Computed values

## BaSrAgBi [F-43m], (110) surface, 8.6 Å film
GAM results
remark: doubtful: it includes the strain energy of another functional's geometry
E_surf: 0.38 J/m2

## CsVCl6(010) surface [C2/m], 13.8 Å thick
WC results
remark: doubtful: it includes the strain energy of another functional's geometry
E_surf: 0.04 J/m2

## Mg3Se2Te(010) surface [Cc], 6.5 Å thick
HSE06 results
E_surf: 0.43 J/m2

## Sc2HfIn(110) surface [P4/mmm], 6.9 Å thick
PET-OMat-S (machine-learned potential) results
E_surf: 1.16 J/m2

## SnGe7C2(100) surface [I-4m2], 7.4 Å thick
HISS results
remark: doubtful: it includes the strain energy of another functional's geometry
E_surf: 0.93 J/m2

## NaZrS2 [R-3m], (11-20) surface, 7.2 Å film
PBEsol results
E_surf: 0.84 J/m2

## TiTa2NbC4(110) surface [P4/mmm], 6.6 Å thick
PBEsol results
E_surf: 1.74 J/m2

## Ti2Rh(001) surface [I4/mmm], 14.5 Å thick
PET-OMat-S (machine-learned potential) results
E_surf: 2.34 J/m2

## MgGa2(110) surface [I4/mmm], 10.7 Å thick
r2SCAN+SOC results
E_surf: 0.56 J/m2

## Pt4Pd4Bi(110) surface [I4/mmm], 12.0 Å thick
PET-MAD-S 1.6 (machine-learned potential) results
E_surf: 1.94 J/m2

## TaMo2Si6(001) surface [C2/m], 9.0 Å thick
PBEsol results
E_surf: 2.67 J/m2

## FeIr2Pd(11-20) surface [R-3m], 5.4 Å thick
PBEsol results
E_surf: 2.82 J/m2